LAK on r2SCAN geometries run on amorphous InGaZnO4 cooled from the melt at 3 K/ps, O atom (bonded to 3 In and 1 Zn; 3.37 Å from the defect) at an O vacancy holding two H (charge 0; as two H on metals; the missing O was bonded to 2 In and 1 Ga; nearest metals Ga at 1.9 Å, In at 2.0 Å, In at 2.5 Å, Zn at 3.1 Å and Ga at 3.4 Å) (remark: such values missed their lab check; a learned potential made the glass) finished: ¹⁷O quadrupole coupling constant (C_Q) = 2.47 MHz